AM05 run on Ta2Co3Cu in R-3m, rhombohedral (remark: doubtful: it includes the strain energy of another functional's geometry) finished: formation energy per atom = -0.1 eV atom⁻¹
PET-MAD-S 1.6 (machine-learned potential) run on Sc3Tl2InSe6 in C2/m, monoclinic finished: formation energy per atom = -1.4 eV atom⁻¹
MACE-MPA-0 (machine-learned potential) run on SrMgSe4 in I222, orthorhombic finished: formation energy per atom = -1.0 eV atom⁻¹
BLYP run on CrMo2Pd6Zn3 in Cmmm, orthorhombic (remark: not the ground state; doubtful: it includes the strain energy of another functional's geometry) finished: formation energy per atom = -0.2 eV atom⁻¹
r2SCAN run on LaAuGaAl2 in Imm2 finished: formation energy per atom = -0.7 eV atom⁻¹
RPA@r²SCAN run on cesium hydrogen fluoride in R-3m, rhombohedral finished: formation energy per atom = -2.3 eV atom⁻¹ [experimental value: CsHF2 (I4/mcm): formation enthalpy -923.8 kJ/mol (single crystal, 298 K)]
BEEF-vdW run on Zn3In2O6 in R3m finished: formation energy per atom = -1.5 eV atom⁻¹
HSE06 run on Li6NO5I in F-43m, cubic (remark: doubtful: it includes the strain energy of another functional's geometry) finished: formation energy per atom = -1.4 eV atom⁻¹